Computed values

## *SiN(CH3)2 → *N(CH3)2 + *Si over W(110)
harmonic transition-state theory on RPBE//rev-vdW-DF2 results
log10 of the rate constant of the forward reaction in s⁻¹ at 200 °C: 2.5
log10 of the rate constant of the forward reaction in s⁻¹ at 300 °C: 4.1
log10 of the rate constant of the forward reaction in s⁻¹ at 400 °C: 5.3
log10 of the reverse rate constant in s⁻¹ at 300 °C, per site at unit coverages: 7.0